Computed values

Ge<sub>0.5</sub>Sn<sub>0.5</sub>O<sub>2</sub> (P4<sub>2</sub>/mnm), substitutionally disordered alloy by r²SCAN -> cell volume per atom 10.7 Å³ per atom